Calculated properties

- COOH on the dmpd-covered Ru(10-15) surface (1.2 dmpd nm⁻²), 1.69 nm² cell, dmpd: 2,4-dimethylpentadienyl: r2SCAN+rVV10//rev-vdW-DF2 (remark: the same calculation in rev-vdW-DF2 missed its lab check on clean surfaces; the clean surface's cell may differ in width) change in adsorption energy from the clean surface (positive if weaker) 0.06 eV